Task: estimate the PBE0-D3(BJ) on r2SCAN+rVV10 geometries result for one triplet O2 molecule in vitreous Sc2O3 (at one cell's bottleneck, in a ring of 4 Sc and 4 O atoms, centred 1.1 Å from the nearest atom of the undisturbed glass, closest contact O to Sc 2.21 Å) (remark: not checked against measurements; a learned potential made the glass; bonds of the glass change; the search can miss sites where the gas takes an electron or reacts; for the intact gas, which may also react with the glass; the gas is partly an ion, which semilocal DFT favours; some of the gas's spin passes to the glass; one of the path's saddles is unconfirmed, so the barrier may be too low; a lower path may be missing).
Answer: permeation energy barrier ΔE_perm (top of the easiest pathway through the glass, with the free gas as zero) 3.83 eV and percolation barrier for diffusion through the glass, measured from the deepest site 2.70 eV

Q: What does rev-vdW-DF2 on r2SCAN+rVV10 geometries give for one Ar atom in vitreous GeO2 (remark: not checked against measurements; a learned potential made the glass)?
A: The permeation energy barrier ΔE_perm (top of the easiest pathway through the glass, with the free gas as zero), median value for 5 cells is 1.06 eV and the activation energy for diffusion, from the most stable site to the top of the easiest path through the glass (median of 5 cells) is 1.28 eV.

Q: What does r2SCAN on r2SCAN+rVV10 geometries give for one Ar atom in vitreous SnO2 (at one cell's bottleneck, in a ring of 5 Sn and 5 O atoms, centred 1.63 Å from the nearest atom of the undisturbed glass, closest contact Ar to O 2.40 Å) (remark: not checked against measurements; a learned potential made the glass; bonds of the glass change)?
A: The permeation energy barrier ΔE_perm (top of the easiest pathway through the glass, with the free gas as zero) is 4.70 eV and the percolation barrier for diffusion through the glass, measured from the deepest site is 4.31 eV.

Task: estimate the r2SCAN+rVV10 result for one Cl2 molecule in vitreous GeS2 (at one cell's bottleneck, in a ring of 9 Ge and 9 S atoms, centred 2.16 Å from the nearest atom of the undisturbed glass, closest contact Cl to S 3.08 Å) (remark: not checked against measurements; a learned potential made the glass; for the intact gas, which may also react with the glass; one of the path's saddles is unconfirmed, so the barrier may be too low).
Answer: permeation energy barrier ΔE_perm (top of the easiest pathway through the glass, with the free gas as zero) 0.23 eV, percolation barrier for diffusion through the glass, measured from the deepest site 0.94 eV and permeation-barrier zero-point correction ΔE_ZPE 0.02 eV

Task: estimate the PBE0-D3(BJ) on r2SCAN+rVV10 geometries result for one NH3 molecule in amorphous GeSe2 (at one cell's bottleneck, in a ring of 10 Ge and 10 Se atoms, centred 2.37 Å from the nearest atom of the undisturbed glass, closest contact N to Se 2.65 Å) (remark: not checked against measurements; a learned potential made the glass; the top is approximate, as no saddle converged).
Answer: permeation energy barrier ΔE_perm (top of the easiest pathway through the glass, with the free gas as zero) -0.02 eV and percolation barrier for diffusion through the glass, measured from the deepest site 0.55 eV

Q: What does rev-vdW-DF2 on r2SCAN+rVV10 geometries give for one Ne atom in vitreous HfAl2O5 (at one cell's bottleneck, in a ring of 2 Al, 2 Hf and 4 O atoms, centred 1.65 Å from the nearest atom of the undisturbed glass, closest contact Ne to Al 2.15 Å) (remark: not checked against measurements; a learned potential made the glass)?
A: The permeation energy barrier ΔE_perm (top of the easiest pathway through the glass, with the free gas as zero) is 3.16 eV and the percolation barrier for diffusion through the glass, measured from the deepest site is 2.46 eV.

Task: estimate the rev-vdW-DF2 on r2SCAN+rVV10 geometries result for one Xe atom in amorphous TiSi2O6 (at one cell's bottleneck, in a ring of 3 Ti, 6 Si and 9 O atoms, centred 1.66 Å from the nearest atom of the undisturbed glass, closest contact Xe to Ti 2.81 Å) (remark: not checked against measurements; a learned potential made the glass).
Answer: permeation energy barrier ΔE_perm (top of the easiest pathway through the glass, with the free gas as zero) 2.17 eV and percolation barrier for diffusion through the glass, measured from the deepest site 2.32 eV

Task: estimate the PBE0-D3(BJ) on r2SCAN+rVV10 geometries result for one NH3 molecule in vitreous As2Se3 (remark: not checked against measurements; a learned potential made the glass; in some cells one of the path's saddles is unconfirmed, so the barrier may be too low, or a lower path may be missing).
Answer: permeation energy barrier ΔE_perm (top of the easiest pathway through the glass, with the free gas as zero), median value for 5 cells 0.32 eV